First-principles data

r²SCAN+rVV10 predicts that free-standing HfO2(111) (rhombohedral R3 parent phase, thickness of 5 cation layers) (orientation indexed to a 5.1 × 5.1 × 5.1 Å cell, 1 HF taken up at each surface in every 44 Å² lateral cell, face naming from the as-cut polarization) (remark: not checked against measurements; the film left that phase as it relaxed, and what it became depends on the search) has a mean bond length of 1-fold cation-coordinated F on the polarization-positive face of 1.94 Å, a mean Bader atomic charge of F with cation coordination number 1 at the polarization's positive end face of -0.72 e, a mean cation–O bond length for 3-coordinate O on the positively polarized surface of 2.15 Å, an average Bader charge on O atoms bonded to 3 cations at the positively polarized surface of -1.32 e, a mean cation–O bond length for 4-coordinate O on the positively polarized surface of 2.21 Å and an average Bader charge on O atoms bonded to 4 cations at the positively polarized surface of -1.34 e.